{"formula": "AuCr2S4", "sg": "Fd-3m", "xc": "DFT-r2SCAN", "bulk modulus [GPa]": 96}